Relaxed structures from a DFT study of the reaction O-Ni(EtCp)* + H2O → O-Ni(OH)* + EtCpH (co-reactant's ligand exchange; following O-H* + Ni(EtCp)2 → O-Ni(EtCp)* + EtCpH; the grafted Ni is bonded to one O and one OH of the surface) on α-cristobalite SiO2(101) with 4.9 single silanols per nm²

They can include metastable forms and reference structures, such as a clean host or a free molecule. Learned potentials proposed many of the starting structures, and made any amorphous part.

A slab (C7H24NiO64Si32, net moment 2 μB), relaxed in r2SCAN+rVV10 with the first 40 atoms held:
128
Lattice="12.8567 0 0 -2.0524 12.6918 0 0 0 25" pbc="T T F"
H 7.08 2.814 6
H 3.353 5.987 6
H -0.375 9.16 6
H 8.755 12.333 6
H 1.73 0.184 6.474
H 10.859 3.357 6.474
H 7.132 6.53 6.474
H 3.405 9.703 6.474
O 5.86 1.102 7.332
O 2.133 4.275 7.332
O 11.262 7.448 7.332
O 7.535 10.621 7.332
Si 6.589 2.542 7.355
Si 2.862 5.715 7.355
Si -0.866 8.888 7.355
Si 8.264 12.061 7.355
Si 2.254 0.295 7.843
O 9.267 0.518 7.774
Si 11.383 3.467 7.843
O 5.539 3.691 7.774
Si 7.656 6.64 7.843
O 1.812 6.864 7.774
Si 3.929 9.813 7.843
O 10.941 10.037 7.774
O 0 2.816 7.898
O 9.129 5.989 7.898
O 5.402 9.162 7.898
O 1.675 12.335 7.898
Si 5.232 0.017 8.345
O 2.383 1.84 8.29
Si 1.505 3.19 8.345
O 11.512 5.013 8.29
Si 10.634 6.363 8.345
O 7.785 8.186 8.29
Si 6.907 9.536 8.345
O 4.058 11.358 8.29
O 7.806 2.577 8.414
O 4.078 5.75 8.414
O 0.351 8.923 8.414
O 9.481 12.096 8.414
Si 9.105 1.72 8.853
O 10.407 2.676 8.864
Si 5.376 4.889 8.854
O 6.679 5.847 8.865
Si 1.652 8.068 8.857
O 2.957 9.018 8.862
Si 10.78 11.238 8.852
O -0.777 12.195 8.862
O 5.277 0.682 9.805
O 1.518 3.82 9.832
O 10.65 6.998 9.827
O 6.908 10.168 9.832
O 5.177 4.305 10.348
O 10.574 10.665 10.348
O 8.918 1.151 10.356
O 1.471 7.524 10.37
O 1.717 11.691 11.126
Si 4.544 0.414 11.211
O 9.159 5.356 11.239
O 0.01 2.201 11.254
Si 0.841 3.593 11.274
Si 9.961 6.764 11.26
O 5.455 8.518 11.278
Si 6.238 9.936 11.276
O 3.525 1.631 11.504
O -0.141 4.834 11.603
O 8.95 7.982 11.584
O 5.221 11.146 11.615
Si 9.367 1.372 11.897
Si 5.616 4.506 11.894
Si 1.906 7.776 11.914
Si 11.06 10.886 11.879
O -0.326 10.292 12.119
O 10.83 0.764 12.185
O 7.099 3.927 12.158
O 3.366 7.152 12.215
O -1.703 12.456 12.245
O 5.702 0.461 12.348
O 9.475 2.939 12.271
O 5.71 6.074 12.264
O 2.021 9.334 12.297
Si 12.382 1.142 12.39
O 1.988 3.57 12.417
Si 8.644 4.317 12.38
O 11.109 6.779 12.401
Si 4.928 7.476 12.412
O 7.403 9.967 12.402
Si 1.216 10.751 12.376
Si 3.311 2.679 12.721
Si -0.401 5.949 12.749
Si 8.732 9.103 12.734
Si 4.961 12.306 12.713
O 8.297 0.587 12.833
O 4.571 3.696 12.828
O 0.838 6.984 12.846
O 10.001 10.098 12.826
O 1.509 11.564 13.713
O 8.878 5.013 13.839
O -0.217 1.805 13.858
O 5.216 8.118 13.883
H 3.243 0.891 14.053
O 3.015 1.84 14.082
H 0.697 1.751 14.173
H 9.783 4.964 14.177
O -0.73 5.223 14.171
H 6.143 8.102 14.159
O 8.399 8.369 14.154
O 4.595 11.608 14.165
H -0.341 4.356 14.327
H 8.747 7.479 14.28
H 5.196 10.919 14.471
H 0.044 8.818 14.684
Ni 2.628 10.921 15.084
H 2.667 8.06 15.206
H -0.802 11.121 15.271
H 10.812 9.883 15.473
C -0.024 9.153 15.724
C 2.566 8.933 15.834
C -1.085 10.239 15.849
C 1.336 9.568 16.188
H -0.331 8.267 16.294
H 4.684 9.39 16.362
C 3.638 9.645 16.443
H -1.225 10.542 16.888
C 1.667 10.701 16.978
C 3.089 10.752 17.137
H 0.968 11.429 17.362
H 3.639 11.499 17.688

A slab (C7H24NiO64Si32, net moment 2 μB), relaxed in r2SCAN+rVV10 with the first 40 atoms held:
128
Lattice="12.8567 0 0 -2.0524 12.6918 0 0 0 25" pbc="T T F"
H 7.08 2.814 6
H 3.353 5.987 6
H -0.375 9.16 6
H 8.755 12.333 6
H 1.73 0.184 6.474
H 10.859 3.357 6.474
H 7.132 6.53 6.474
H 3.405 9.703 6.474
O 5.86 1.102 7.332
O 2.133 4.275 7.332
O 11.262 7.448 7.332
O 7.535 10.621 7.332
Si 6.589 2.542 7.355
Si 2.862 5.715 7.355
Si -0.866 8.888 7.355
Si 8.264 12.061 7.355
Si 2.254 0.295 7.843
O 9.267 0.518 7.774
Si 11.383 3.467 7.843
O 5.539 3.691 7.774
Si 7.656 6.64 7.843
O 1.812 6.864 7.774
Si 3.929 9.813 7.843
O 10.941 10.037 7.774
O 0 2.816 7.898
O 9.129 5.989 7.898
O 5.402 9.162 7.898
O 1.675 12.335 7.898
Si 5.232 0.017 8.345
O 2.383 1.84 8.29
Si 1.505 3.19 8.345
O 11.512 5.013 8.29
Si 10.634 6.363 8.345
O 7.785 8.186 8.29
Si 6.907 9.536 8.345
O 4.058 11.358 8.29
O 7.806 2.577 8.414
O 4.078 5.75 8.414
O 0.351 8.923 8.414
O 9.481 12.096 8.414
Si 9.104 1.719 8.853
O 10.406 2.675 8.864
Si 5.377 4.89 8.855
O 6.679 5.847 8.865
Si 1.652 8.068 8.859
O 2.957 9.018 8.862
Si 10.779 11.238 8.852
O -0.778 12.195 8.863
O 5.283 0.692 9.8
O 1.517 3.816 9.834
O 10.649 6.997 9.828
O 6.91 10.168 9.831
O 10.567 10.662 10.345
O 8.919 1.147 10.356
O 5.177 4.31 10.351
O 1.471 7.529 10.373
O 1.726 11.687 11.092
Si 4.547 0.413 11.202
O 9.158 5.356 11.243
O 0.001 2.206 11.264
Si 0.841 3.593 11.278
Si 9.96 6.765 11.262
O 5.468 8.512 11.28
Si 6.244 9.933 11.276
O 3.522 1.624 11.501
O -0.132 4.841 11.606
O 8.952 7.985 11.586
O 5.221 11.138 11.614
Si 9.364 1.367 11.899
Si 5.615 4.505 11.899
Si 1.907 7.783 11.918
Si 11.06 10.883 11.874
O -0.322 10.294 12.099
O 10.827 0.76 12.191
O 7.099 3.928 12.162
O 3.367 7.158 12.214
O -1.703 12.455 12.236
O 5.703 0.458 12.34
O 9.472 2.934 12.27
O 5.705 6.071 12.281
O 2.028 9.343 12.299
Si 1.219 10.758 12.348
Si 12.38 1.138 12.394
O 1.988 3.563 12.42
Si 8.644 4.315 12.383
O 11.109 6.778 12.401
Si 4.929 7.477 12.416
O 7.412 9.974 12.4
Si 3.311 2.671 12.721
Si 8.737 9.106 12.737
Si 4.958 12.298 12.71
O 8.294 0.58 12.833
O 4.571 3.687 12.828
Si -0.397 5.957 12.75
O 10.011 10.095 12.832
O 0.836 6.996 12.851
O 1.511 11.598 13.667
O 8.882 5.005 13.843
O -0.214 1.785 13.868
O 5.213 8.131 13.884
H 3.243 0.875 14.032
O 3.019 1.825 14.08
H 0.702 1.728 14.177
H 9.79 4.961 14.174
O -0.728 5.229 14.172
H 6.139 8.116 14.165
O 8.389 8.372 14.154
O 4.585 11.591 14.158
H -0.323 4.372 14.337
H 8.75 7.489 14.291
H 5.154 10.861 14.429
H -0.682 11.422 14.965
Ni 2.595 10.963 15.065
H 3.251 8.256 15.688
H 0.653 8.944 15.698
C -1.036 11.255 15.984
C 2.832 9.145 16.135
H -1.369 10.218 16.058
C 1.451 9.508 16.157
H -1.904 11.892 16.156
C 3.564 10.177 16.778
C 1.322 10.771 16.792
H 4.633 10.204 16.925
H 0.321 12.628 16.949
C 0.069 11.564 16.989
C 2.642 11.192 17.158
H 2.886 12.124 17.646
H -0.3 11.386 18.007

A slab (C7H24NiO64Si32, net moment 2 μB), relaxed in r2SCAN+rVV10 with the first 40 atoms held:
128
Lattice="12.8567 0 0 -2.0524 12.6918 0 0 0 25" pbc="T T F"
H 7.08 2.814 6
H 3.353 5.987 6
H -0.375 9.16 6
H 8.755 12.333 6
H 1.73 0.184 6.474
H 10.859 3.357 6.474
H 7.132 6.53 6.474
H 3.405 9.703 6.474
O 5.86 1.102 7.332
O 2.133 4.275 7.332
O 11.262 7.448 7.332
O 7.535 10.621 7.332
Si 6.589 2.542 7.355
Si 2.862 5.715 7.355
Si -0.866 8.888 7.355
Si 8.264 12.061 7.355
Si 2.254 0.295 7.843
O 9.267 0.518 7.774
Si 11.383 3.467 7.843
O 5.539 3.691 7.774
Si 7.656 6.64 7.843
O 1.812 6.864 7.774
Si 3.929 9.813 7.843
O 10.941 10.037 7.774
O 0 2.816 7.898
O 9.129 5.989 7.898
O 5.402 9.162 7.898
O 1.675 12.335 7.898
Si 5.232 0.017 8.345
O 2.383 1.84 8.29
Si 1.505 3.19 8.345
O 11.512 5.013 8.29
Si 10.634 6.363 8.345
O 7.785 8.186 8.29
Si 6.907 9.536 8.345
O 4.058 11.358 8.29
O 7.806 2.577 8.414
O 4.078 5.75 8.414
O 0.351 8.923 8.414
O 9.481 12.096 8.414
Si 9.105 1.72 8.853
O 10.406 2.676 8.864
Si 5.377 4.889 8.854
O 6.679 5.847 8.864
Si 1.652 8.068 8.857
O 2.957 9.018 8.862
Si 10.78 11.238 8.852
O -0.777 12.196 8.862
O 5.277 0.682 9.805
O 1.517 3.82 9.832
O 10.65 6.999 9.827
O 6.908 10.168 9.831
O 5.178 4.305 10.348
O 10.576 10.664 10.347
O 8.918 1.15 10.356
O 1.471 7.524 10.37
O 1.713 11.696 11.127
Si 4.543 0.417 11.211
O 9.158 5.358 11.24
O 0.007 2.205 11.257
Si 0.839 3.596 11.275
Si 9.959 6.767 11.26
O 5.452 8.522 11.277
Si 6.236 9.938 11.275
O 3.526 1.636 11.503
O -0.141 4.839 11.603
O 8.949 7.986 11.582
O 5.221 11.15 11.611
Si 9.366 1.373 11.897
Si 5.617 4.509 11.894
Si 1.906 7.779 11.914
Si 11.059 10.887 11.879
O -0.327 10.293 12.123
O 10.829 0.765 12.187
O 7.099 3.93 12.162
O 3.365 7.155 12.217
O -1.704 12.458 12.241
O 5.7 0.463 12.348
O 9.475 2.94 12.268
O 5.71 6.077 12.262
O 2.021 9.338 12.294
Si 12.382 1.143 12.392
O 1.987 3.573 12.417
Si 8.644 4.319 12.381
O 11.108 6.782 12.401
Si 4.928 7.478 12.411
O 7.401 9.969 12.402
Si 1.215 10.754 12.377
Si 3.311 2.684 12.721
Si -0.402 5.954 12.749
Si 8.73 9.106 12.733
Si 4.96 12.307 12.712
O 8.296 0.589 12.832
O 4.57 3.7 12.829
O 0.836 6.989 12.847
O 9.999 10.101 12.825
O 1.509 11.564 13.715
O 8.882 5.012 13.84
O -0.216 1.801 13.861
O 5.218 8.12 13.882
H 3.244 0.896 14.054
O 3.014 1.844 14.082
H 0.698 1.749 14.174
H 9.789 4.966 14.174
O -0.734 5.229 14.171
H 6.147 8.105 14.156
O 8.396 8.372 14.153
O 4.595 11.605 14.162
H -0.333 4.369 14.337
H 8.75 7.485 14.283
H 5.194 10.912 14.462
H 0.037 8.81 14.699
Ni 2.627 10.921 15.085
H 2.654 8.061 15.202
H -0.778 11.136 15.24
H 10.817 9.919 15.459
C -0.031 9.166 15.732
C 2.559 8.933 15.832
C -1.078 10.268 15.833
C 1.333 9.573 16.192
H -0.351 8.296 16.319
H 4.681 9.38 16.353
C 3.636 9.639 16.44
H -1.217 10.592 16.866
C 1.673 10.704 16.981
C 3.095 10.747 17.138
H 0.979 11.435 17.367
H 3.651 11.491 17.687

A slab (C7H24NiO64Si32, net moment 2 μB), relaxed in r2SCAN+rVV10 with the first 40 atoms held:
128
Lattice="12.8567 0 0 -2.0524 12.6918 0 0 0 25" pbc="T T F"
H 7.08 2.814 6
H 3.353 5.987 6
H -0.375 9.16 6
H 8.755 12.333 6
H 1.73 0.184 6.474
H 10.859 3.357 6.474
H 7.132 6.53 6.474
H 3.405 9.703 6.474
O 5.86 1.102 7.332
O 2.133 4.275 7.332
O 11.262 7.448 7.332
O 7.535 10.621 7.332
Si 6.589 2.542 7.355
Si 2.862 5.715 7.355
Si -0.866 8.888 7.355
Si 8.264 12.061 7.355
Si 2.254 0.294 7.843
O 9.266 0.518 7.774
Si 11.383 3.467 7.843
O 5.539 3.691 7.774
Si 7.656 6.64 7.843
O 1.812 6.864 7.774
Si 3.929 9.813 7.843
O 10.942 10.037 7.774
O 0 2.816 7.898
O 9.129 5.989 7.898
O 5.402 9.162 7.898
O 1.675 12.335 7.898
Si 5.232 0.017 8.345
O 2.383 1.84 8.29
Si 1.505 3.19 8.345
O 11.512 5.013 8.29
Si 10.634 6.363 8.345
O 7.785 8.186 8.29
Si 6.907 9.536 8.345
O 4.058 11.358 8.29
O 7.806 2.577 8.414
O 4.078 5.75 8.414
O 0.351 8.923 8.414
O 9.48 12.096 8.414
Si 9.105 1.719 8.853
O 10.407 2.675 8.864
Si 5.376 4.89 8.855
O 6.679 5.847 8.865
Si 1.652 8.068 8.858
O 2.957 9.018 8.862
Si 10.78 11.238 8.852
O -0.778 12.196 8.863
O 5.278 0.683 9.805
O 1.517 3.821 9.832
O 10.649 7 9.827
O 6.908 10.168 9.832
O 5.178 4.306 10.349
O 10.575 10.664 10.347
O 8.919 1.15 10.357
O 1.471 7.525 10.371
O 1.714 11.696 11.125
Si 4.543 0.418 11.21
O 9.157 5.36 11.24
O 0.006 2.206 11.258
Si 0.84 3.597 11.275
Si 9.959 6.768 11.26
O 5.452 8.522 11.278
Si 6.236 9.939 11.276
O 3.525 1.636 11.502
O -0.14 4.84 11.603
O 8.948 7.987 11.582
O 5.221 11.151 11.612
Si 9.366 1.374 11.898
Si 5.616 4.509 11.895
Si 1.906 7.78 11.915
Si 11.059 10.888 11.878
O -0.327 10.294 12.122
O 10.829 0.766 12.189
O 7.099 3.931 12.162
O 3.364 7.156 12.219
O -1.704 12.459 12.24
O 5.7 0.464 12.348
O 9.475 2.941 12.267
O 5.709 6.077 12.264
O 2.021 9.339 12.296
Si 12.382 1.144 12.392
O 1.987 3.573 12.417
Si 8.644 4.32 12.381
O 11.107 6.783 12.4
Si 4.927 7.479 12.413
O 7.401 9.97 12.402
Si 1.215 10.755 12.376
Si 3.31 2.683 12.72
Si -0.402 5.955 12.748
Si 8.731 9.107 12.733
Si 4.96 12.308 12.712
O 8.295 0.59 12.833
O 4.57 3.699 12.829
O 0.836 6.991 12.848
O 9.999 10.102 12.826
O 1.509 11.567 13.712
O 8.882 5.012 13.841
O -0.214 1.8 13.862
O 5.217 8.121 13.884
H 3.242 0.893 14.051
O 3.013 1.842 14.081
H 0.701 1.749 14.173
H 9.789 4.966 14.173
O -0.735 5.229 14.17
H 6.145 8.106 14.158
O 8.397 8.374 14.154
O 4.595 11.607 14.162
H -0.335 4.369 14.335
H 8.752 7.487 14.284
H 5.194 10.915 14.464
H 0.045 8.812 14.708
Ni 2.628 10.932 15.086
H 2.662 8.074 15.223
H -0.782 11.138 15.23
H 10.818 9.917 15.456
C -0.027 9.175 15.738
C 2.563 8.949 15.848
C -1.078 10.273 15.829
C 1.335 9.59 16.199
H -0.345 8.308 16.33
H 4.682 9.404 16.374
C 3.637 9.662 16.453
H -1.222 10.604 16.859
C 1.669 10.727 16.982
C 3.091 10.774 17.14
H 0.973 11.459 17.361
H 3.643 11.524 17.685

A slab (C7H26NiO65Si32), relaxed in r2SCAN+rVV10 with the first 40 atoms held:
131
Lattice="12.8567 0 0 -2.0524 12.6918 0 0 0 27.5" pbc="T T F"
H 7.08 2.814 6
H 3.353 5.987 6
H -0.375 9.16 6
H 8.755 12.333 6
H 1.73 0.184 6.474
H 10.859 3.357 6.474
H 7.132 6.53 6.474
H 3.405 9.703 6.474
O 5.86 1.102 7.332
O 2.133 4.275 7.332
O 11.262 7.448 7.332
O 7.535 10.621 7.332
Si 6.589 2.542 7.355
Si 2.862 5.715 7.355
Si -0.866 8.888 7.355
Si 8.264 12.061 7.355
Si 2.254 0.294 7.843
O 9.266 0.518 7.774
Si 11.383 3.467 7.843
O 5.539 3.691 7.774
Si 7.656 6.64 7.843
O 1.812 6.864 7.774
Si 3.929 9.813 7.843
O 10.942 10.037 7.774
O 0 2.816 7.898
O 9.129 5.989 7.898
O 5.402 9.162 7.898
O 1.675 12.335 7.898
Si 5.232 0.017 8.345
O 2.383 1.84 8.29
Si 1.505 3.19 8.345
O 11.512 5.013 8.29
Si 10.634 6.363 8.345
O 7.785 8.186 8.29
Si 6.907 9.536 8.345
O 4.058 11.358 8.29
O 7.806 2.577 8.414
O 4.078 5.75 8.414
O 0.351 8.923 8.414
O 9.48 12.096 8.414
Si 9.105 1.721 8.848
Si 10.776 11.238 8.848
O 10.408 2.675 8.864
Si 5.376 4.891 8.859
O 6.68 5.845 8.865
Si 1.65 8.071 8.862
O 2.96 9.014 8.862
O -0.776 12.191 8.865
O 5.311 0.634 9.825
O 1.533 3.802 9.842
O 10.659 7 9.825
O 6.916 10.162 9.833
O 8.909 1.15 10.344
O 10.526 10.667 10.335
O 5.178 4.331 10.366
O 1.448 7.565 10.386
Si 4.595 0.347 11.236
O 0.043 2.151 11.248
O 9.188 5.323 11.215
O 1.752 11.634 11.176
Si 0.876 3.541 11.29
Si 9.979 6.737 11.257
O 5.497 8.463 11.26
Si 6.26 9.893 11.277
O 3.574 1.575 11.491
O -0.1 4.778 11.645
O 8.956 7.936 11.601
O 5.227 11.085 11.632
Si 9.381 1.362 11.876
Si 5.627 4.5 11.915
Si 1.894 7.783 11.933
Si 11.044 10.847 11.857
O -0.348 10.214 12.014
O 10.84 0.729 12.124
O 7.118 3.931 12.149
O 3.361 7.153 12.167
O 9.5 2.924 12.267
O 5.688 6.055 12.349
O -1.692 12.41 12.261
O 5.732 0.373 12.394
Si 12.386 1.096 12.373
O 2.024 3.474 12.434
Si 8.668 4.303 12.369
O 11.133 6.738 12.39
Si 4.915 7.471 12.412
O 1.996 9.323 12.405
O 7.421 9.925 12.4
Si 1.151 10.722 12.403
Si 3.366 2.607 12.718
Si 8.741 9.06 12.748
Si 5.032 12.247 12.74
O 8.317 0.589 12.812
O 4.605 3.643 12.84
Si -0.384 5.913 12.764
O 10.007 10.059 12.821
O 0.849 6.953 12.86
O 1.23 11.603 13.728
O -0.269 1.769 13.846
O 8.902 5.01 13.821
H 3.091 0.727 13.87
O 5.127 8.192 13.863
O 3.17 1.697 14.064
H 9.806 4.964 14.163
O -0.731 5.207 14.192
H 6.036 8.221 14.189
O 8.425 8.338 14.175
O 4.884 11.586 14.23
H 0.595 1.642 14.254
H 8.72 7.427 14.281
H 4.672 10.643 14.265
H -0.351 4.339 14.36
H -1.223 9.384 14.746
H 1.189 8.372 14.898
H -1.395 11.854 15.139
H 4.522 0.795 15.193
H 3.665 12.48 15.207
H 9.906 11.053 15.4
Ni 1.708 11.11 15.493
O 4.902 0.047 15.685
C 1.28 9.065 15.721
C -1.223 9.793 15.76
C 10.926 11.144 15.774
H 3.431 8.927 16.286
C 0.184 9.843 16.259
H 11.069 9.077 16.371
C 2.453 9.355 16.447
H 10.88 11.56 16.781
C 0.704 10.625 17.314
C 2.108 10.368 17.391
H 0.161 11.335 17.918
H 2.797 10.868 18.055

A slab (C7H26NiO65Si32), relaxed in r2SCAN+rVV10 with the first 40 atoms held:
131
Lattice="12.8567 0 0 -2.0524 12.6918 0 0 0 27.5" pbc="T T F"
H 7.08 2.814 6
H 3.353 5.987 6
H -0.375 9.16 6
H 8.755 12.333 6
H 1.73 0.184 6.474
H 10.859 3.357 6.474
H 7.132 6.53 6.474
H 3.405 9.703 6.474
O 5.86 1.102 7.332
O 2.133 4.275 7.332
O 11.262 7.448 7.332
O 7.535 10.621 7.332
Si 6.589 2.542 7.355
Si 2.862 5.715 7.355
Si -0.866 8.888 7.355
Si 8.264 12.061 7.355
Si 2.254 0.294 7.843
O 9.266 0.518 7.774
Si 11.383 3.467 7.843
O 5.539 3.691 7.774
Si 7.656 6.64 7.843
O 1.812 6.864 7.774
Si 3.929 9.813 7.843
O 10.942 10.037 7.774
O 0 2.816 7.898
O 9.129 5.989 7.898
O 5.402 9.162 7.898
O 1.675 12.335 7.898
Si 5.232 0.017 8.345
O 2.383 1.84 8.29
Si 1.505 3.19 8.345
O 11.512 5.013 8.29
Si 10.634 6.363 8.345
O 7.785 8.186 8.29
Si 6.907 9.536 8.345
O 4.058 11.358 8.29
O 7.806 2.577 8.414
O 4.078 5.75 8.414
O 0.351 8.923 8.414
O 9.48 12.096 8.414
Si 9.105 1.722 8.847
O 10.408 2.675 8.864
Si 5.376 4.891 8.859
O 6.68 5.845 8.865
Si 1.649 8.07 8.863
O 2.96 9.013 8.863
Si 10.775 11.238 8.852
O -0.775 12.189 8.865
O 5.311 0.633 9.825
O 1.546 3.804 9.838
O 10.666 6.998 9.826
O 6.912 10.164 9.831
O 8.907 1.158 10.347
O 10.517 10.678 10.344
O 5.176 4.332 10.365
O 1.444 7.565 10.388
Si 4.598 0.345 11.238
O 0.055 2.14 11.23
O 9.181 5.331 11.212
O 1.768 11.625 11.184
Si 0.879 3.535 11.278
Si 9.985 6.738 11.257
O 5.497 8.47 11.269
Si 6.262 9.899 11.279
O 3.571 1.57 11.491
O -0.109 4.767 11.615
O 8.971 7.945 11.595
O 5.231 11.092 11.638
Si 9.38 1.374 11.877
Si 5.623 4.502 11.914
Si 1.884 7.773 11.938
Si 11.039 10.851 11.867
O -0.348 10.229 12
O 10.841 0.744 12.122
O 7.114 3.934 12.15
O 3.358 7.155 12.169
O 9.499 2.936 12.272
O 5.683 6.057 12.349
O -1.702 12.412 12.286
O 5.737 0.383 12.395
Si 12.387 1.104 12.368
O 2.02 3.475 12.428
Si 8.662 4.313 12.368
O 11.136 6.721 12.395
Si 4.911 7.474 12.416
O 1.975 9.309 12.423
O 7.431 9.934 12.393
Si 1.151 10.721 12.409
Si 3.362 2.607 12.713
Si 8.743 9.06 12.749
Si 5.036 12.256 12.743
O 8.32 0.601 12.816
O 4.601 3.643 12.837
Si -0.384 5.883 12.755
O 10.013 10.056 12.84
O 0.849 6.923 12.86
O 1.231 11.601 13.734
O -0.267 1.808 13.83
O 8.891 5.03 13.818
H 3.078 0.731 13.87
O 5.115 8.19 13.869
O 3.162 1.701 14.061
H 0.594 1.673 14.244
H -0.414 4.219 14.249
H 9.793 4.983 14.166
O -0.715 5.131 14.163
H 8.644 7.383 14.226
H 6.025 8.232 14.195
O 8.404 8.315 14.158
O 4.893 11.605 14.237
H -0.475 8.81 14.308
H 4.638 10.674 14.281
H 2.13 8.323 15.068
H 4.523 0.853 15.159
H 3.68 12.552 15.192
C -0.715 9.084 15.338
H -1.445 9.895 15.288
H 10.639 7.531 15.534
Ni 1.751 11.155 15.501
O 4.913 0.117 15.662
C 1.853 9.046 15.821
C 0.516 9.549 16.04
H -0.618 7.051 16.106
C 11.53 7.878 16.059
C 2.718 9.693 16.716
H 3.788 9.561 16.788
H 11.242 8.142 17.078
C 0.569 10.467 17.125
C 1.927 10.602 17.5
H -0.27 11.004 17.54
H 2.314 11.289 18.237

A slab (C7H26NiO65Si32), relaxed in r2SCAN+rVV10 with the first 40 atoms held:
131
Lattice="12.8567 0 0 -2.0524 12.6918 0 0 0 27.5" pbc="T T F"
H 7.08 2.814 6
H 3.353 5.987 6
H -0.375 9.16 6
H 8.755 12.333 6
H 1.73 0.184 6.474
H 10.859 3.357 6.474
H 7.132 6.53 6.474
H 3.405 9.703 6.474
O 5.86 1.102 7.332
O 2.133 4.275 7.332
O 11.262 7.448 7.332
O 7.535 10.621 7.332
Si 6.589 2.542 7.355
Si 2.862 5.715 7.355
Si -0.866 8.888 7.355
Si 8.264 12.061 7.355
Si 2.254 0.294 7.843
O 9.266 0.518 7.774
Si 11.383 3.467 7.843
O 5.539 3.691 7.774
Si 7.656 6.64 7.843
O 1.812 6.864 7.774
Si 3.929 9.813 7.843
O 10.942 10.037 7.774
O 0 2.816 7.898
O 9.129 5.989 7.898
O 5.402 9.162 7.898
O 1.675 12.335 7.898
Si 5.232 0.017 8.345
O 2.383 1.84 8.29
Si 1.505 3.19 8.345
O 11.512 5.013 8.29
Si 10.634 6.363 8.345
O 7.785 8.186 8.29
Si 6.907 9.536 8.345
O 4.058 11.358 8.29
O 7.806 2.577 8.414
O 4.078 5.75 8.414
O 0.351 8.923 8.414
O 9.48 12.096 8.414
Si 9.106 1.72 8.849
Si 5.38 4.895 8.848
O 10.409 2.674 8.865
O 6.682 5.85 8.864
Si 1.649 8.066 8.856
O 2.955 9.016 8.863
Si 10.775 11.236 8.85
O -0.777 12.191 8.865
O 5.237 0.632 9.842
O 1.54 3.801 9.84
O 10.678 7.009 9.82
O 6.937 10.177 9.824
O 8.905 1.153 10.347
O 10.522 10.657 10.332
O 5.208 4.328 10.351
O 1.46 7.488 10.354
O 9.274 5.283 11.202
O 5.493 8.492 11.222
Si 4.602 0.341 11.303
O 0.131 2.099 11.267
Si 0.903 3.522 11.292
Si 10.023 6.718 11.257
Si 6.287 9.902 11.269
O 1.769 11.627 11.259
O -0.128 4.715 11.645
O 8.967 7.883 11.613
O 5.269 11.097 11.639
O 3.601 1.558 11.692
Si 11.079 10.788 11.846
Si 9.427 1.338 11.867
Si 5.714 4.545 11.872
Si 1.944 7.692 11.888
O -0.317 10.136 11.943
O 10.891 0.694 12.052
O 7.183 3.924 12.109
O 3.42 7.065 12.107
O 9.56 2.894 12.281
O 5.821 6.104 12.272
O 2.051 9.234 12.318
O -1.657 12.342 12.286
O 5.792 0.377 12.409
Si 12.434 1.035 12.362
O 2.067 3.539 12.42
Si 8.734 4.277 12.357
O 11.184 6.737 12.383
Si 4.956 7.466 12.362
O 7.453 9.897 12.388
Si 1.176 10.613 12.411
Si 8.763 9.021 12.748
O 8.383 0.569 12.83
Si 3.427 2.735 12.775
O 4.667 3.768 12.826
Si -0.357 5.872 12.756
O 0.917 6.861 12.836
O 10.048 9.995 12.817
Si 5.082 12.244 12.76
O -0.248 1.708 13.842
O 8.947 4.995 13.809
O 5.137 8.166 13.827
O 1.226 11.327 13.812
H 9.85 4.959 14.156
O -0.713 5.18 14.191
H 6.045 8.209 14.157
O 8.43 8.312 14.177
O 4.927 11.576 14.246
O 3.288 2.049 14.257
H -0.354 4.301 14.349
H 8.715 7.396 14.282
H 4.683 10.641 14.272
H 0.475 1.357 14.37
H -0.961 8.973 14.721
H 4.286 0.412 14.891
H 1.531 8.087 14.913
H 3.527 2.61 15
H 3.582 12.4 15.187
H -1.401 11.36 15.296
H 9.997 10.383 15.524
Ni 1.785 10.845 15.521
O 2.714 12.612 15.584
C 1.554 8.776 15.745
C -1.004 9.291 15.768
C 11.009 10.556 15.887
H 11.366 8.471 16.31
H 3.708 8.838 16.312
C 0.391 9.447 16.283
C 2.695 9.172 16.474
H 10.942 10.892 16.923
C 0.833 10.265 17.346
C 2.256 10.144 17.422
H 0.226 10.921 17.95
H 2.894 10.699 18.095
